DFT results

Formula  Space group  Method  Remark  Result
Cu3Ti  Fm-3m  WC  -  elastic stiffness coefficient c<sub>13</sub> 158.6 GPa; elastic stiffness coefficient c<sub>33</sub> 207.3 GPa; elastic stiffness coefficient c<sub>44</sub> 122.7 GPa; Poisson's ratio (Hill) 0.352
InSnO<sub>3</sub>  P-31m  rVV10  -  elastic stiffness coefficient c<sub>13</sub> 49.62 GPa; elastic stiffness coefficient c<sub>33</sub> 100.7 GPa; elastic stiffness coefficient c<sub>44</sub> 12.27 GPa; Poisson's ratio (Hill) 0.357; longitudinal sound speed in the polycrystalline material 4.602 km/s; polycrystalline transverse sound velocity 2.172 km/s
PbTiTeO6  P312  GGA-PBEsol  -  elastic stiffness coefficient c<sub>13</sub> 58.57 GPa; elastic stiffness coefficient c<sub>33</sub> 105.1 GPa; elastic stiffness coefficient c<sub>44</sub> 39.47 GPa; Poisson's ratio (Hill) 0.314; longitudinal sound speed in the polycrystalline material 5.012 km/s; polycrystalline transverse sound velocity 2.610 km/s
Fr<sub>2</sub>PbCl<sub>4</sub>  I4/mmm  HISS  -  elastic stiffness coefficient c<sub>13</sub> 8.75 GPa; elastic stiffness coefficient c<sub>33</sub> 33.11 GPa; elastic stiffness coefficient c<sub>44</sub> 4.52 GPa; Poisson's ratio (Hill) 0.321; longitudinal sound speed in the polycrystalline material 2.413 km/s; polycrystalline transverse sound velocity 1.239 km/s
Mg<sub>2</sub>AgInSe<sub>4</sub>  I-42m  HSE  -  elastic stiffness coefficient c<sub>13</sub> 41.94 GPa; elastic stiffness coefficient c<sub>33</sub> 58.53 GPa; elastic stiffness coefficient c<sub>44</sub> 22.90 GPa; Poisson's ratio (Hill) 0.351; longitudinal sound speed in the polycrystalline material 3.952 km/s; polycrystalline transverse sound velocity 1.894 km/s
Hf<sub>2</sub>NbAs  P4/mmm  HSE  -  elastic stiffness coefficient c<sub>13</sub> 77.14 GPa; elastic stiffness coefficient c<sub>33</sub> 256.5 GPa; elastic stiffness coefficient c<sub>44</sub> 83.27 GPa; Poisson's ratio (Hill) 0.254; longitudinal sound speed in the polycrystalline material 4.724 km/s; polycrystalline transverse sound velocity 2.715 km/s
NaK2I3  I4/mmm  GGA-PBEsol  -  elastic stiffness coefficient c<sub>13</sub> 4.39 GPa; elastic stiffness coefficient c<sub>33</sub> 31.64 GPa; elastic stiffness coefficient c<sub>44</sub> 4.15 GPa; Poisson's ratio (Hill) 0.282; longitudinal sound speed in the polycrystalline material 2.575 km/s; polycrystalline transverse sound velocity 1.418 km/s
CoPdAu2In  P3m1  GGA-PBEsol  not the ground state  elastic stiffness coefficient c<sub>13</sub> 94.70 GPa; elastic stiffness coefficient c<sub>33</sub> 230.5 GPa; elastic stiffness coefficient c<sub>44</sub> 29.83 GPa; maximum spin magnetic moment on a single atom 1.853 μB; Poisson's ratio (Hill) 0.433; longitudinal sound speed in the polycrystalline material 3.527 km/s
RbKMgCl<sub>4</sub>  I4mm  GGA-PBEsol  -  elastic stiffness coefficient c<sub>13</sub> 13.23 GPa; elastic stiffness coefficient c<sub>33</sub> 44.05 GPa; elastic stiffness coefficient c<sub>44</sub> 7.01 GPa; Poisson's ratio (Hill) 0.293; longitudinal sound speed in the polycrystalline material 3.893 km/s; polycrystalline transverse sound velocity 2.104 km/s
BaEu<sub>4</sub>Li  P4/mmm  r²SCAN  -  elastic stiffness coefficient c<sub>13</sub> 9.77 GPa; elastic stiffness coefficient c<sub>33</sub> 21.57 GPa; elastic stiffness coefficient c<sub>44</sub> 11.41 GPa; maximum spin magnetic moment on a single atom 7.594 μB; Poisson's ratio (Hill) 0.246; longitudinal sound speed in the polycrystalline material 2.162 km/s
Ru2Ni  I4/mmm  GGA-PBEsol  -  elastic stiffness coefficient c<sub>13</sub> 217.9 GPa; elastic stiffness coefficient c<sub>33</sub> 390.7 GPa; elastic stiffness coefficient c<sub>44</sub> 188.6 GPa; ħω_p (directional average) 6.711 eV; basal-plane Drude plasma energy ħω_p 7.294 eV; c-axis Drude plasma frequency 5.357 eV
Cs<sub>3</sub>F<sub>2</sub>Br  P-3m1  GGA-PBEsol  -  elastic stiffness coefficient c<sub>13</sub> 15.85 GPa; elastic stiffness coefficient c<sub>33</sub> 29.61 GPa; elastic stiffness coefficient c<sub>44</sub> 12.67 GPa; Poisson's ratio (Hill) 0.313; longitudinal sound speed in the polycrystalline material 2.618 km/s; polycrystalline transverse sound velocity 1.366 km/s
BaPtZnIn  R3m  GGA-PBEsol  -  elastic stiffness coefficient c<sub>13</sub> 35.91 GPa; elastic stiffness coefficient c<sub>33</sub> 64.46 GPa; elastic stiffness coefficient c<sub>44</sub> 13.17 GPa; ħω_p (directional average) 3.986 eV; basal-plane Drude plasma energy ħω_p 4.590 eV; c-axis Drude plasma frequency 2.353 eV
MnFe<sub>2</sub>Ru  I4/mmm  optPBE-vdW  -  elastic stiffness coefficient c<sub>13</sub> 220.4 GPa; elastic stiffness coefficient c<sub>33</sub> 396.7 GPa; elastic stiffness coefficient c<sub>44</sub> 201.0 GPa; Poisson's ratio (Hill) 0.283; longitudinal sound speed in the polycrystalline material 6.945 km/s; polycrystalline transverse sound velocity 3.818 km/s
LaRhP  P-6m2  GGA-PBEsol  -  elastic stiffness coefficient c<sub>13</sub> 81.68 GPa; elastic stiffness coefficient c<sub>33</sub> 153.8 GPa; elastic stiffness coefficient c<sub>44</sub> 35.86 GPa; ħω_p (directional average) 4.369 eV; basal-plane Drude plasma energy ħω_p 5.150 eV; c-axis Drude plasma frequency 2.054 eV
YZrZn<sub>2</sub>  P4/mmm  GGA-PBEsol  -  elastic stiffness coefficient c<sub>13</sub> 74.49 GPa; elastic stiffness coefficient c<sub>33</sub> 117.2 GPa; elastic stiffness coefficient c<sub>44</sub> 56.57 GPa; ħω_p (directional average) 3.094 eV; basal-plane Drude plasma energy ħω_p 3.327 eV; c-axis Drude plasma frequency 2.563 eV